Compound & Symmetry & Case & Theory & Result \\
\hline
Nb$_{3}$W$_{4}$ & R$\bar{3}$m & using the Ta$_{4}$Nb$_{3}$ cell parameters & SCAN & N(E) within ~0.2 eV of E$_{F}$ 0.509 states/eV per atom \\
Pb$_{3}$GeSn$_{2}$S$_{2}$Se$_{4}$ & Amm2 & - & HLE17 & m$_{e}$* 0.37 m0 \\